- ruthenium nickel germanide (RuNiGe4) in R-3m, #166, -1% uniaxial strain along [11-20]: GGA-PBE N(E) within ~0.2 eV of EF 0.473 states/eV per atom, elastic strain energy 0.307 meV/atom, longitudinal stress in uniaxial tension (+) or compression (−) -0.592 GPa
- Zr4CrC2N3 in I4/mmm, #139, on the lattice of Zr4TiC2N3: r²SCAN (remark: doubtful: two programs disagree under PBEsol) magnetic moment per atom 0.28 Bohr magnetons per atom